Computed values

Within r²SCAN+rVV10, XeF2 on the clean bixbyite In2O3(111) surface (molecularly adsorbed at 0.56 per nm²) (remark: at best metastable, as a reacted form is lower in r2SCAN+rVV10) is found to have an adsorbate net charge from Bader analysis of -0.03 e and a vacuum-level change caused by the adsorbate of -0.18 eV.

Within r²SCAN+rVV10, the reaction O-Fe(C5H5)* + H2 → O-FeH* + CpH (co-reactant's ligand exchange; following O-H* + FeCp2 → O-Fe(C5H5)* + CpH; the grafted Fe is bonded to one O and one OH of the surface) on alpha-cristobalite SiO2 (101) surface, single silanol coverage 4.9 /nm² (periodic surface cell, 1.63 nm²) (remark: this method missed its lab check on barriers) is found to have an Ea (relative to the adsorbed state) of 1.08 eV, a saddle-point energy relative to the separated reactants of 1.02 eV, an Ea,rev (from adsorbed products) of 0.79 eV and an Ea,overall incl. desorption (largest energy increase from any state to a later one) of 1.38 eV.

The step edge parallel to [1-12] between (110) terraces of iridium (Fm-3m) (obtained from the unreconstructed stepped (7 5 -1) surface with single-layer steps and 6.6 Å terraces) was studied in DFT (PBEsol) (remark: rough, as it depends on the slab's thickness; such dipoles came out smaller than the few measured ones), where its step dipole per period along the edge (positive values lower the work function) equals -0.029 D.

Within harmonic transition-state theory on RPBE//rev-vdW-DF2, the reaction Ru(CH2CHCHCH2)(PhEt)* → Ru(cyclo[C(CH2CH2)CHCHCHCHCH])(CH2CHCHCH2)* + H* on Ru(10-15) precovered with 5.9 NH per nm² (1.69 nm² cell, PhEt: ethylbenzene) (remark: the barrier may be far too high, as the path may not begin at the reactant's lowest pose; the layer rearranges into a higher form than its reference, and a lower one may exist; the search may have missed a lower arrangement of the layer; may be too fast, as any rise to the separated fragments isn't counted) is found to have a log10 of the reactive sticking probability at 300 °C, assuming no blocking by the layer of -21.0.

Within DFT (r2SCAN), a-Ga-Zn-O (Ga:Zn = 5:1) containing an O_i defect (where the defect of charge 0 is a peroxide species, each O coordinated to Ga and Zn, the first at 1.98 and 2.02 Å, the second at 1.89 and 2.06 Å, respectively) (remark: a learned potential made the glass; not checked against measurements, and a related check on crystals missed; a single hole may be bound too weakly; one site in one model) is found to have a (−1/−2) CTL below the CBM of 1.60 eV and a (−1/−2) CTL above the VBM of 0.64 eV.

An F atom (bonded to C; F-C 1.31 Å; one of 4 alike) of intact adsorbed hexafluorobutadiene on monoclinic HfO2(-111) fluorinated to 18.3 F atoms/nm² (surface coverage 0.76 nm⁻²) was studied in HSE06 ΔSCF on r²SCAN+rVV10 geometries (remark: not checked against measurements; the surface is metastable, as it has a lower form), where its F 1s core-level shift vs. gas-phase C4F6 (F bonded to C, F–C bond length 1.31 Å) equals -0.57 eV.

Within PBEsol ΔSCF on r²SCAN+rVV10 geometries, a surface Al atom (bonded to 3 N and F; 1.8 Å below the adsorbate-free surface's top heavy atom) beside intact adsorbed pyridine on AlN(0001), with three F for every four top Al atoms (coverage 1.00 per nm²) (remark: its lab check passed, but had no case like this; the slab has an unscreened polarization field; the slab's own field lowers the top's lines by roughly 0.55 eV against the substrate's; a bond of the surface opens) is found to have a XPS chemical shift of Al 2p3/2 from the substrate component of 0.73 eV.

The Mo_Ge defect in rutile germanium(IV) oxide (charge +1, spin 1/2, about D2h symmetry, nucleus: Ge with 6 O at 1.87 to 1.94 Å, 3.47 Å from the atom with the most spin, mean of 4 alike) was studied in PBEsol on HSE06 geometries, where its germanium-73 quadrupole coupling constant (QCC) equals 16.8 MHz and its N↑ − N↓ in the atom's Voronoi cell equals 0.006 electrons.

Within PBEsol ΔSCF on r²SCAN+rVV10 geometries, a surface Cu atom (bonded to 9 Cu, and to Al of the adsorbate; level with the adsorbate-free surface's top heavy atom; one of 3 alike) beside intact adsorbed Al2Cl6 on bare Cu(111) surface (surface coverage 1.14 nm⁻²) (remark: its lab check passed, but had no case like this; partly dissociated, with a bond stretched by over 18%; at best metastable, as a reacted form is lower) is found to have a Cu 2p3/2 binding energy (referenced to the Fermi level, calibrated to one measured line) of 932.79 eV and a XPS chemical shift of Cu 2p3/2 from the substrate component of -0.02 eV.

Within HISS + transition-state theory with a kT/h prefactor, an O vacancy near the interface of Al2SiO5 on GaN(0001) (3.0 Å into the amorphous Al2SiO5 from interface 1, the Ga face, (0001), of GaN against Al2SiO5, total charge +1, reaction: H in the O vacancy → the vacancy + H on a nearby anion) (remark: one path at one site in one model; not checked against measurements) is found to have a decadic logarithm of the forward rate constant in 1/s, corrected for zero-point energy, at 125 °C of -14.5 and a decadic logarithm of the forward rate constant in 1/s, corrected for zero-point energy, at 400 °C of -3.1.

Within PBEsol at r²SCAN's lattice, the Al_i defect in c-elemental silicon (tetrahedral Td center with net charge +2) is found to have an average Al–Si bond length (4 bonds of the defect Al, 64-site supercell, single k-point) of 2.486 Å.

A Zn atom (bonded to 4 O; 2.96 Å from the defect) at interstitial H (charge -1; as H on metal; nearest metals Ga at 1.6 Å, In at 1.9 Å, Zn at 2.7 Å, Zn at 3.0 Å and Ga at 3.2 Å) in amorphous 2:1:3 indium-gallium-zinc oxide was studied in HSE06 on r²SCAN geometries (remark: such values missed their lab check; a learned potential made the glass; usually not the lowest form at this charge; the sign means little, as η is near 1), where its QCC C_Q for Zn-67 equals 10.7 MHz.

An O atom (bonded to 2 Si at 1.60 to 1.61 Å with an angle of 150°; 3.1 Å from the defect's centre; 3.6 Å into the amorphous SiO2 from the interface at the Si face (0001) of 4H-SiC) at an O vacancy with added 2 H (charge 0; 1.0 Å into the amorphous SiO2 from the interface at the Si face (0001) of 4H-SiC) in a stack of SiO2/4H-SiC (polar faces) was studied in r²SCAN ΔSCF on HSE06 geometries (remark: atoms' shifts narrowly missed their lab check; one small model of the interface), where its O 1s chemical shift relative to the same atom in the absence of the defect equals -0.15 eV.

ZB Al0.75Sc0.25N containing 8.33% calcium and 8.33% titanium (cation basis) (σ = 0, single SQS configuration, Al28Sc12Ti4Ca4N48) was studied in DFT (LDA) (remark: not checked against measurements), where its a equals 4.539 Å.

Within B3LYP-D4/C-PCM with no outer waters, [Pb(C2O4)(OH)(H2O)]- (solvent: water) (distorted seesaw, singlet, ligand bound by 2 carboxyl O; ligand, in any protonation state: oxalate) is found to have a Pb–O(carboxy) bond length, shortest of 2.423 Å, a length of the longest lead–carboxyl oxygen bond of 2.433 Å, a Pb–OH bond length of 2.240 Å and a Pb–Ow bond distance of 2.784 Å.

In on Hf's site near the interface of amorphous HfO2 on amorphous InGaZn4O7 (2.0 Å into the amorphous HfO2 from interface 2, at a site bonded to 8 O) was studied in TASK (remark: one site in one model; includes a wider rearrangement of the stack; involves a charge at which the stack's own anions bond to each other; not converged with the cell's size; the same calculation in HSE06 missed its lab check), where its disproportionation energy U_eff for 2 D^q → D^(q+1) + D^(q−1), q = 0 equals 0.79 eV.